{"compound": "wurtzite ZnO", "system": "N(O)–Cu(Zn), charge +2, spin 1, about Cs symmetry, nucleus: N with 1 O at 1.36 Å, 1 Cu at 1.87 Å and 1 Zn at 2.13 Å, part of the defect and with the most spin", "method": "DFT-HSE06", "nitrogen-14 hyperfine interaction tensor eigenvalue closest to zero [MHz]": 4.34, "intermediate-magnitude principal value of the ¹⁴N hyperfine tensor [MHz]": 29.0, "principal ¹⁴N hyperfine coupling constant of largest magnitude [MHz]": 65.3, "part of the ¹⁴N hyperfine constant a_iso due to core-electron spin polarization [MHz]": -27.4}
{"compound": "beta-Si₃N₄", "system": "Zn(Si), charge -1, spin 1/2, about Cs symmetry, nucleus: N with 3 Si at 1.73 to 1.77 Å, 2.85 Å from the atom with the most spin, mean of 2 alike", "method": "DFT-HSE06", "nitrogen-14 hyperfine interaction tensor eigenvalue closest to zero [MHz]": 0.85, "intermediate-magnitude principal value of the ¹⁴N hyperfine tensor [MHz]": 0.86, "principal ¹⁴N hyperfine coupling constant of largest magnitude [MHz]": 13.2, "part of the ¹⁴N hyperfine constant a_iso due to core-electron spin polarization [MHz]": -3.96}
{"compound": "wurtzite AlN", "space_group": "P6₃mc, No. 186", "system": "Cᵢ, charge +3, spin 1/2, about C3v symmetry, nucleus: N with 4 Al at 1.85 to 1.92 Å, 4.54 Å from the atom with the most spin, mean of 3 alike", "method": "DFT-HSE06", "remark": "this charge is never the stable one; a lower, rearranged state exists", "nitrogen-14 hyperfine interaction tensor eigenvalue closest to zero [MHz]": 1.76, "intermediate-magnitude principal value of the ¹⁴N hyperfine tensor [MHz]": 1.77, "principal ¹⁴N hyperfine coupling constant of largest magnitude [MHz]": 3.05, "part of the ¹⁴N hyperfine constant a_iso due to core-electron spin polarization [MHz]": -0.35}
{"compound": "sinoite (Si₂N₂O)", "system": "v(O)–N(O), charge 0, spin 1/2, about Cs symmetry, nucleus: N with 3 Si at 1.72 to 1.73 Å, 2.74 Å from the atom with the most spin, mean of 2 alike", "method": "DFT-HSE06", "nitrogen-14 hyperfine interaction tensor eigenvalue closest to zero [MHz]": -0.25, "intermediate-magnitude principal value of the ¹⁴N hyperfine tensor [MHz]": -0.37, "principal ¹⁴N hyperfine coupling constant of largest magnitude [MHz]": 5.22, "part of the ¹⁴N hyperfine constant a_iso due to core-electron spin polarization [MHz]": -1.67}
{"compound": "wurtzite GaN", "system": "Hᵢ–v(Ga), charge 0, spin 1, about Cs symmetry, nucleus: N with 3 Ga at 1.93 to 1.94 Å, with the most spin, mean of 2 alike", "method": "DFT-HSE06", "nitrogen-14 hyperfine interaction tensor eigenvalue closest to zero [MHz]": -1.40, "intermediate-magnitude principal value of the ¹⁴N hyperfine tensor [MHz]": -1.58, "principal ¹⁴N hyperfine coupling constant of largest magnitude [MHz]": 55.0, "part of the ¹⁴N hyperfine constant a_iso due to core-electron spin polarization [MHz]": -19.2}
{"compound": "α-quartz SiO₂", "space_group": "P3₂21, No. 154", "system": "N(O)–N(O), charge -1, spin 1/2, about C1 symmetry, nucleus: N with 2 Si at 1.63 to 1.64 Å, part of the defect, 2.68 Å from the atom with the most spin", "method": "DFT-HSE06", "remark": "HSE06, which gave the structure, may spread the hole too far", "nitrogen-14 hyperfine interaction tensor eigenvalue closest to zero [MHz]": -10.3, "intermediate-magnitude principal value of the ¹⁴N hyperfine tensor [MHz]": -11.0, "principal ¹⁴N hyperfine coupling constant of largest magnitude [MHz]": 43.8, "part of the ¹⁴N hyperfine constant a_iso due to core-electron spin polarization [MHz]": -18.2}
{"compound": "HfSiO4", "space_group": "I41/amd", "system": "N on O's site next to interstitial H, charge -1, spin 1/2, about C1 symmetry, nucleus: N with 1 H at 1.03 Å, 1 Si at 1.70 Å and 2 Hf at 2.18 to 2.28 Å, part of the defect, 3.86 Å from the atom with the most spin", "method": "DFT-HSE06", "remark": "this charge is never the stable one", "nitrogen-14 hyperfine interaction tensor eigenvalue closest to zero [MHz]": 0.00, "intermediate-magnitude principal value of the ¹⁴N hyperfine tensor [MHz]": -0.24, "principal ¹⁴N hyperfine coupling constant of largest magnitude [MHz]": -0.26, "part of the ¹⁴N hyperfine constant a_iso due to core-electron spin polarization [MHz]": 0.03}
{"compound": "4H-SiC", "system": "Nᵢ–Nᵢ, 4H polytype, charge -1, spin 1/2, about C1 symmetry, nucleus: N with 1 C at 1.38 Å and 3 Si at 1.80 to 2.01 Å, part of the defect and with the most spin", "method": "DFT-HSE06", "remark": "this charge is never the stable one", "nitrogen-14 hyperfine interaction tensor eigenvalue closest to zero [MHz]": -8.09, "intermediate-magnitude principal value of the ¹⁴N hyperfine tensor [MHz]": -8.81, "principal ¹⁴N hyperfine coupling constant of largest magnitude [MHz]": 58.5, "part of the ¹⁴N hyperfine constant a_iso due to core-electron spin polarization [MHz]": -22.5}